First-principles data

[r²SCAN with HSE06 band edges] orthorhombic barium calcium silicide (Ba3CaSi2) (Ibam, No. 72), interstitial Ba (Ba_{i}), under the most favorable growth conditions for the defect (remark: further charges may be stable): formation energy at the VBM for charge state +2 = 0.32 eV, formation energy at the VBM for charge state +1 = 0.65 eV, formation energy at the VBM for charge state 0 = 0.99 eV
[r2SCAN meta-GGA] orthorhombic SrRh2Ga2 intermetallic (Fddd, No. 70), dilute-limit As incorporation (remark: it replaces Ga; with a chemical potential of -1.39 eV for the replaced atom): enthalpy of dissolution of the solute from its elemental form = -1.76 eV
[r²SCAN+U] Sr3CoRuO6 (C2/c), (100) surface, ending in O over SrCo, from the bulk band edges: ionization potential (IP) = 3.84 eV
[r²SCAN+rVV10] orthorhombic Li4Ba3Bi4 intermetallic (Immm, No. 71), (100)-oriented surface, Li4Ba3Bi4 termination above Li4Ba3Bi4: WF = 3.27 eV
[r²SCAN+rVV10] C9H6CoN6O2 (C2/m), (100) surface, ending in N over N, from the bulk band edges: electron affinity (EA) = 3.75 eV
[r²SCAN+rVV10 with HSE06 band edges] orthorhombic bismuth gold oxide (BiAuO3) (Pnma, No. 62), Au vacancy (V_{Au}), μi fixed by the host's decomposition phases: formation energy at the VBM for charge state +1 = 2.00 eV, formation energy at the VBM for charge state -1 = 3.20 eV, formation energy at the VBM for charge state -3 = 4.96 eV
[r2SCAN meta-GGA] Mo0.238Cr0.762Si2 (P6_222, No. 180), random substitutional alloy: mixing enthalpy = 17.3 meV per atom, alloy interaction parameter = 0.287 eV per shared site, D_calc = 5.46 g/cm³, relative volume deviation from Vegard's law = 0.5 %
[r²SCAN+rVV10 with HSE06 band edges] monoclinic strontium scandium phosphide (Sr3ScP3) (P2_1/c, No. 14), interstitial Sc (Sc_{i}) (remark: further charges may be stable): number of unpaired spins in charge state +3 = 0.00, number of unpaired spins in charge state +2 = 1, number of unpaired spins in charge state +1 = 0.00